Q: What does hybrid DFT (HSE06) give for Li₄ZnSb₂ (R3m)?
A: The calculated least direct gap is 0.94 eV.

Task: estimate the hybrid DFT (HSE06) result for NaInGeTe₄ (I4̄).
Answer: calculated least direct gap 1.95 eV

Q: What does r²SCAN+rVV10 give for BaIn₂Te₄ (C222)?
A: The density is 5.27 g/cm³, the energy above competing phases is 102 meV/atom and the cohesive energy is 3.36 eV/atom.

Q: What does r²SCAN+rVV10 give for RbAg3TeSe (C2/m)?
A: The density-of-states mass of the electrons is 0.19 mₑ, the electron mass in the lightest direction is 0.17 mₑ, the electron mass in the heaviest direction is 0.24 mₑ, the electrons' distance to the next band at their edge is 1.17 eV, the density-of-states mass of the holes is 1.66 mₑ and the hole mass in the lightest direction is 0.16 mₑ.

Q: What does r²SCAN+rVV10 give for LiHg₂AsI₂ (I4̄2d)?
A: The volume is 32.2 Å³/atom.

Q: What does r²SCAN+rVV10 give for KNbSe₂ (P6₃/mmc)?
A: The density is 5.33 g/cm³, the energy above competing phases is 7 meV/atom and the cohesive energy is 4.47 eV/atom.

Q: What does hybrid DFT (HSE06) give for CsAu₃S₂ (P3̄m1)?
A: The calculated least direct gap is 3.04 eV.

Q: What does DD-RSH-CAM with spin-orbit coupling give for chalcopyrite CuGaSe2 (I-42d)?
A: The calculated band gap is 1.80 eV.
In the lab, it shows a band gap of 1.63 eV.